rev-vdW-DF2 run on the reaction HCOOH* → COOH* + H* on Ru(0001) precovered with 2.0 CH2CHCHCH2 per nm², 1.02 nm² cell (remark: this method missed its lab check on clean surfaces' barriers; any barrier to entering the layer is left out) finished: transition-state energy referenced to the vapour-phase reactant = -0.57 eV
rev-vdW-DF2 run on reaction Ir(hfac)(CO)₂* → Ir(hfac)(CO)* + CO* on Ir(111) precovered with 23.0 B per nm², 1.61 nm² cell, hfac: hexafluoroacetylacetonate (remark: this method missed its lab check on clean surfaces' barriers; the layer has a lower arrangement that the search missed; the surface itself rearranges; the layer rearranges into a higher form than its reference, and a lower one may exist; the search may have missed a lower arrangement of the layer) finished: transition-state energy referenced to the vapour-phase reactant = -2.93 eV, ΔETS relative to the clean surface (gas-phase reference for both) = -0.40 eV
r2SCAN+rVV10//rev-vdW-DF2 run on decomposition Mo((CH₃)₃CN)2(N(CH₃)₂)2(a) → Mo(CH₃C(CH₂)(CH₃)N)((CH₃)₃CN)(N(CH₃)₂)2(a) + H(a) on pre-covered Mo(110), 4.6 CO nm⁻², supercell area of 1.75 nm² (remark: the same calculation in rev-vdW-DF2 missed its lab check on clean surfaces' barriers; any barrier to entering the layer is left out) finished: transition-state energy referenced to the vapour-phase reactant = -4.39 eV
optB88-vdW//rev-vdW-DF2 run on transfer of one hydrogen atom from CH₃CH(CH₃)OH* to the surface, leaving CH₃CH(CH₂)OH*, on Rh(111) initially covered with 1.9 EtCp groups/nm², supercell area of 1.57 nm² (remark: the same calculation in rev-vdW-DF2 missed its lab check on clean surfaces' barriers; any barrier to entering the layer is left out) finished: transition-state energy referenced to the vapour-phase reactant = 0.07 eV